Computed values

r2SCAN+rVV10 run on polar orthorhombic (Pca21) Hf0.5Zr0.5O2 with La on 6.25% of the cation sites and compensating vacancies on 1.56% of the O sites, clamped to the polar phase's (001) plane at 0% biaxial strain, in its own lowest orientation, one quasi-random Hf15Zr15La2O63 cell finished: La effective coordination number = 6.5, d_mean(La), bond length = 2.393 Å, Hf effective coordination number = 6.7, d_mean(Hf), bond length = 2.133 Å, Zr effective coordination number = 6.5, d_mean(Zr), bond length = 2.141 Å